{"compound": "SnNbO4", "space_group": "Cm", "system": "gap: HSE06", "method": "the Bethe-Salpeter equation (on r²SCAN's bands)", "binding energy of the lowest singlet exciton by the Bethe-Salpeter equation [eV]": 0.394, "separation of the lowest singlet from the first that isn't dark [meV]": 0.000, "height of the lowest singlet exciton above the lowest triplet [meV]": 9.3}
{"compound": "Ba6 O18 Pt1 Ti5", "space_group": "P3m1", "system": "gap: HSE06", "method": "the Bethe-Salpeter equation (on r²SCAN's bands)", "binding energy of the lowest singlet exciton by the Bethe-Salpeter equation [eV]": 0.865, "separation of the lowest singlet from the first that isn't dark [meV]": 9, "height of the lowest singlet exciton above the lowest triplet [meV]": 322.8}